Within WC, Cd₃MgS₂Se₂ (Cmmm) (-0.5% uniaxial strain along [010]) is found to have a calculated band gap of 0.0 eV.

In3GaN4 (I-42m) was studied in r²SCAN0, where its calculated smallest direct gap equals 1.784 eV.

Within PET-MAD-S 1.6 (machine-learned potential), Hf4NbN4 (I4/m) is found to have a bulk modulus of 216 GPa.

NbWMn₂ (Fm3̄m) was studied in optB86b-vdW, where its calculated band gap equals 0.0 eV.

Nb8Mn (I4/mmm) was studied in GFN1-xTB (tight binding), where its lowest optical phonon at the zone centre (negative if imaginary) equals 62.83 cm⁻¹.

Within PBEsol, Lu₃RuGa₂Zn₃ (P6̄2m) is found to have a lowest optical phonon at the zone centre (negative if imaginary) of 75.31 cm⁻¹.

SnGeSi₈ (Imm2) was studied in HSE06, where its longest distance from Ge to its first shell of neighbours equals 2.407 Å.

Within r²SCAN, WCu₂Zn (P4/mmm) is found to have an elastic constant C33 of 212.7 GPa, an elastic constant C44 of 126.7 GPa, a Poisson's ratio (Hill average) of 0.314, a longitudinal speed of sound in a polycrystal of 4.906 km/s, a transverse speed of sound in a polycrystal of 2.554 km/s and an elastic Debye temperature of 361.7 K.